Simulation summary

Q: What does PBEsol ΔSCF on HSE06 geometries give for an O atom (bonded to 2 Al at 1.75 to 1.91 Å and 1 In at 2.21 Å; 2.5 Å from the defect's centre; 0.9 Å into the amorphous Al2O3 from the interface) at an O vacancy (charge 0; 0.1 Å into the amorphous In3GaZn2O8 from the interface) in a stack of non-crystalline Al2O3 layer over a non-crystalline In3GaZn2O8 underlayer (remark: atoms' shifts narrowly missed their lab check; one small model of the interface; not converged with the cell's size)?
A: The O 1s core-level shift (CLS) referenced to the same atom in the defect-free cell is 0.40 eV, the initial-state part of the defect-induced O 1s BE shift (same atom, with vs. without the defect) is 0.72 eV and the final-state term of ΔEB(O 1s) relative to the same atom in the defect-free model is -0.32 eV.

Task: estimate the r²SCAN ΔSCF result for an O atom (neighbours Ga at 1.83 Å (which has 4 O), Zn at 2.07 Å (4 O), Zn at 2.07 Å (3 O), In at 2.14 Å (6 O); 3.06 Å from the defect) at an O vacancy (charge +2; the missing O was bonded to 1 In, 1 Ga and 1 Zn; nearest metals Zn at 2.1 Å, In at 2.5 Å, Ga at 3.0 Å, Ga at 3.1 Å and Ga at 3.5 Å) in amorphous InGaZnO4 cooled from the melt at 270 K/ps (remark: not checked against measurements; a learned potential made the glass; without the cell's charged background, about 0.2 eV higher per unit of positive charge).
Answer: O 1s BE shift vs. mean O BE of the defect-free film 0.52 eV

Q: What does HSE06 ΔSCF on r²SCAN geometries give for an O atom (of a hydroxyl; neighbours Ga at 1.86 Å (which has 4 O), Zn at 1.91 Å (4 O); H at 1.005 Å; 1.0 Å from the defect) at interstitial H (charge +1; as a hydroxyl; nearest metals Zn at 2.4 Å, Ga at 2.5 Å, Zn at 2.6 Å, Zn at 2.8 Å and Zn at 2.9 Å) in a-In–Ga–Zn–O with cation ratio In:Ga:Zn = 1:3:6 (remark: a learned potential made the glass; without the cell's charged background, about 0.2 eV higher per unit of positive charge)?
A: The O 1s BE shift vs. mean O BE of the defect-free film is 1.44 eV.

Task: estimate the HSE06 ΔSCF on r²SCAN geometries result for the F_i defect in monoclinic zirconium dioxide (space group P21/c) (charge -1, atom: O with 3 Zr at 2.07 to 2.14 Å, 1 F at 2.28 Å and 2 O at 2.48 to 2.65 Å, 2.3 Å from the defect) (remark: such values missed their lab check).
Answer: O 1s core-level shift relative to the same site in the perfect crystal -0.53 eV and O 1s core-level shift with respect to the site-averaged pristine bulk value -0.78 eV